At the r²SCAN+D3(BJ)-ATM level, trigonal Rb6OTe2 in P-3m1 (remark: doubtful) shows a hole effective mass (harmonic mean over directions) of 5.152 m₀. According to r2SCAN, rhombohedral BaRh2Cu in R-3m has a basal-plane resistivity due to electron-phonon scattering at 300 K of 40.09 μΩ-cm, a c-axis resistivity due to electron-phonon scattering at 300 K of 554.9 μΩ-cm, an EPC constant λ of 0.403 and an electronic MFP λe (T = 300 K) of 5.792 nm.